Simulation summary

Task: estimate the harmonic transition-state theory on r²SCAN+rVV10//rev-vdW-DF2 result for the surface reaction MoO(OH)Br2* + H* ⟶ MoOBr2* + H2O* on the Mo(111) slab (remark: the same calculation in rev-vdW-DF2 missed its lab check on barriers; the barrier may be far too high, as the path may not begin at the reactant's lowest pose; only an estimate, as no saddle converged; further bonds break past the saddle).
Answer: log10(k_f/s⁻¹) at 200 °C, per site at unit coverages -0.2, log10(k_f/s⁻¹) at 300 °C, per site at unit coverages 2.3, log10(k_f/s⁻¹) at 400 °C, per site at unit coverages 4.0 and log₁₀(k_−1/s⁻¹), reverse step, per site with θ = 1 for each reacting adsorbate, T = 300 °C 10.6

Q: What does harmonic transition-state theory on optB88-vdW//rev-vdW-DF2 give for CN* → C* + N* on Ru(10-15) (remark: the same calculation in rev-vdW-DF2 missed its lab check on barriers)?
A: The log10(k_f/s⁻¹) at 200 °C is -1.8, the log10(k_f/s⁻¹) at 300 °C is 0.7, the log10(k_f/s⁻¹) at 400 °C is 2.5 and the log₁₀(k_−1/s⁻¹), reverse step, per site with θ = 1 for each reacting adsorbate, T = 300 °C is 1.0.